First-principles data

At the r²SCAN+rVV10//rev-vdW-DF2 level, the reaction Hf(CH3O)(MeCp)2(CH3)(g) + SiHCl3(g) → HfSi(s) + 2 cyclo[C(CH2)CHCHCHCH](g) + CO(g) + H2(g) + CH4(g) + 3 HCl(g) (remark: this method missed its lab check, putting depositions too far uphill) shows an electronic energy change of the reaction, ΔE of 8.55 eV, a free energy change of the reaction at 200 °C, 1 bar of each gas of 3.94 eV, a free energy change of the reaction at 300 °C, 1 bar of each gas of 3.11 eV and a free energy change of the reaction at 400 °C, 1 bar of each gas of 2.29 eV.
According to LAK on r²SCAN geometries, an In atom (bonded to 6 O and 1 H; to 6 O without the defect; 2.32 Å from the defect) at interstitial H (charge -1; as H on metal; nearest metals Ga at 1.5 Å, In at 2.3 Å, Ga at 3.4 Å, Ga at 3.7 Å and Zn at 3.8 Å) in In-Ga-Zn oxide (amorphous, 3:2:1 metal atomic ratio) (remark: such values missed their lab check, which had only other elements; a learned potential made the glass; usually not the lowest form at this charge; includes a lasting rearrangement of the glass; the sign means little, as η is near 1) has a C_Q(¹¹⁵In) of -150 MHz.
At the HISS level, a C-for-O substitution in monoclinic ZrO2 [P21/c] (3-fold Zr-coordinated O site, mean distance 2.09 Å, total magnetic moment 1 μB for q = +1 and 0 μB for q = 0, metastable configuration for q = 0) (remark: one charge is never the lowest (negative U); the host also self-traps holes; such values missed their lab check) shows a vertical emission energy for radiative hole capture at charge state 0 of 3.01 eV and a vertical photoionization energy for hole emission from charge state +1 of 5.25 eV.
At the RPBE//rev-vdW-DF2 level, SiHCl2 adsorbed on Si-terminated tetragonal MoSi2(112) precovered with 8.1 Cl per nm² (1.24 nm² cell) (remark: the same calculation in rev-vdW-DF2 missed its lab check on clean surfaces; the surface itself rearranges; the layer rearranges into a lower form than its reference; an adsorbed state may be short-lived; the layer has a lower arrangement that the search missed; may include a further rebuilding of the surface) shows a change in adsorption energy relative to the clean surface (positive = weaker binding) of 2.49 eV.
At the r2SCAN level, the nearest metal to an H on metal at an O vacancy holding one H (charge +1) in amorphous In-Ga-Zn oxide (In:Ga:Zn = 4:1:1) (remark: such values missed their lab check; a learned potential made the glass) shows a gallium-71 quadrupolar coupling magnitude C_Q averaged across 6 sites where the atom is gallium of 17.4 MHz, a minimum absolute ⁷¹Ga quadrupolar coupling constant C_Q among 6 sites where that atom is Ga of 9.0 MHz, a magnitude of the strongest ⁷¹Ga NMR quadrupolar coupling C_Q among 6 such Ga sites of 29.0 MHz and a standard deviation (1σ) of the magnitude of the ⁷¹Ga quadrupolar coupling constant C_Q over 6 sites where that atom is Ga of 8.3 MHz.
At the rev-vdW-DF2//r²SCAN+rVV10 level, the reaction S(g) → S(surface) on S/ZrN(100) with 9.5 S atoms nm⁻² adsorbed on the originally clean surface (0.84 nm² surface cell) (remark: not checked against measurements; a rebuilt layer, which a real surface needn't reach; the slab may be too thin) shows an integral reaction energy at this coverage, averaged from zero coverage of -4.52 eV.
According to HSE06, the C-H pair (C_B–H_i) in h-BN (at the measured lattice, charge +1, spin 1/2, about C3v symmetry, nucleus: B with 3 N at 1.44 to 1.46 Å, 4.59 Å from the atom with the most spin, mean of 3 alike) (remark: this charge is never the stable one; in a test radical the isotropic part was over 25% off the all-electron value) has a smallest-magnitude ¹¹B A-tensor principal component of -0.77 MHz, an intermediate-magnitude principal value of the ¹¹B hyperfine tensor of -1.83 MHz, a largest-magnitude principal value of the ¹¹B hyperfine tensor of -1.90 MHz and a core polarisation term of the ¹¹B isotropic HFCC of 0.18 MHz.
At the binary-encounter-Bethe (BEB) theory on G0W0 levels//ωB97X-D3(BJ) level, gaseous BHFCl (name: chlorofluoroborane) (remark: not checked against measurements) shows an electron-impact ionisation rate coefficient for Maxwellian electrons at kT = 2 eV of 5.4e-17 m³/s, an electron-impact ionisation rate coefficient for Maxwellian electrons at kT = 3 eV of 6.5e-16 m³/s, an electron-impact ionisation rate coefficient for Maxwellian electrons at kT = 5 eV of 5.6e-15 m³/s and an electron-impact ionisation rate coefficient for Maxwellian electrons at kT = 10 eV of 3.6e-14 m³/s.